DFT results

crystal & symmetry & system & functional & remark & result \\
\hline
heavily doped InGaZnO$_{4}$ (R3m) in which 3.1×10²¹ titanium atoms per cm³ replace 25% of the zinc atoms & - & Ga and Zn on separate crystal planes, periodically arranged neutral dopants, cell fixed to the undoped r2SCAN one, site point group m, spin-orbit interaction omitted & TASK on r2SCAN geometries & not checked against measurements; another form is close in energy, and other methods may prefer it; dopant states pin the Fermi level, so the carrier count is an estimate & net magnetic moment per dopant 1.12 μ_B; on-site magnetic moment of titanium 1.05 μ_B; magnetic moment on the neighbours of Ti -0.13 μ_B \\
pre-reaction complex of the gas-phase oxidative addition RhCl3 + Cl2 → RhCl5 & - & singlet spin state & ωB97M-V//ωB97X-D3(BJ) & not checked against measurements; a ground state's spin is unsure & H − H(separated reactants) at 298 K -41.5 kJ/mol \\
wurtzite GaN & P63mc & Be on Ga's site next to a vacancy of N, in its lowest form at each charge & DFT (r2SCAN) & its two charges lie on unlike sites or axes; not checked against measurements & charge-state transition level (2+/0) referenced to the VBM 0.43 eV; linear pressure coefficient of ε(+2/0) − E$_{VBM}$ -37 meV/GPa; d[E$_{C}$ − ε(+2/0)]/dP 72 meV/GPa \\
bare wurtzite ZnO(10-10) & - & ordered monolayer of the alcohol C18H38O (R-OH → RO* + H*, R = octadecyl, H* on a surface anion) & rev-vdW-DF2 & not checked against measurements; a small difference, which magnifies errors; at one density or more, protons moved, so the layer isn't quite the equation's product & ΔE per added molecule (2.98 → 3.98 molecules/nm², ΔE < 0 favorable) -2.9 eV; ΔE per added molecule (3.98 → 4.47 molecules/nm², ΔE < 0 favorable) -3.0 eV \\
an extra C atom in amorphous W36Si14N50 & - & in one cell, at the most stable site, with nearby atoms Si 1.88, W 2.07, W 2.16, W 2.16, W 2.26 Å away, without zero-point energy & PBEsol on rescaled r2SCAN geometries & not checked against measurements; a cell of the glass isn't fully settled; a most stable site has a host atom moved to another place, and a lower one may have been missed; a learned potential made the glass & E$_{sol}$ per atom at the most stable site, diamond reference -0.12 eV \\
bixbyite In$_{2}$O$_{3}$ & - & $\mathrm{Ca_{In}}$, In(C2) site, q = +1, without phonon-carrier scattering, n$_{def}$ = 1e20 cm⁻³ & HSE06 (partly with r2SCAN force constants) + T-matrix and Boltzmann transport & the same calculation in r2SCAN missed its lab check on dopants that give free carriers; the defect's scattering is probably a little low & phononic thermal conductivity k$_{ph}$ at 200 K 17.4 W m⁻¹ K⁻¹; phononic thermal conductivity k$_{ph}$ at 400 K 8.34 W m⁻¹ K⁻¹; phononic thermal conductivity k$_{ph}$ at 600 K 5.79 W m⁻¹ K⁻¹ \\
fluorite CaF$_{2}$ & - & $\mathrm{La_{Ca}}$–$\mathrm{Na_{Ca}}$ center, ground-state structure at each charge state q & hybrid DFT (HSE06) & not checked against measurements & ΔE$_{f}$ (q = 0) at a hydrostatic volume change ΔV/V$_{0}$ = -1.5% 87 meV; ΔE$_{f}$ (q = 0) at a hydrostatic volume change ΔV/V$_{0}$ = +1.5% -87 meV; E$_{f}$(ε) − E$_{f}$(0) for charge state q = 0, biaxial strain ε = -2% in the (001) plane, most favorable orientation 154 meV; E$_{f}$(ε) − E$_{f}$(0) for charge state q = 0, biaxial strain ε = +2% in the (001) plane, most favorable orientation -182 meV; strain-induced shift in formation energy for the lowest-energy defect orientation, uniaxial stress along [110], -1% strain, q = 0 18 meV; strain-induced shift in formation energy for the lowest-energy defect orientation, uniaxial stress along [110], +1% strain, q = 0 -23 meV \\
β-Ga$_{2}$O$_{3}$ & C2/m, #12 & $\mathrm{S_{O}}$–$\mathrm{V_{Ga}}$ center, charge 0, spin 1/2, on the Ga site with 4 O at a mean 1.84 Å and the O site with 3 Ga at a mean 1.87 Å, about C1 symmetry, nucleus: Ga with 6 O at 1.92 to 2.13 Å, 3.63 Å from the atom with the most spin & PBEsol on HSE06 geometries & a lower, rearranged state exists; the isotropic part lacks core polarization & ⁶⁹Ga isotropic hyperfine coupling -9.46 MHz; dipolar hyperfine coupling T(⁶⁹Ga) (A∥ = A$_{iso}$ + 2T) 1.26 MHz \\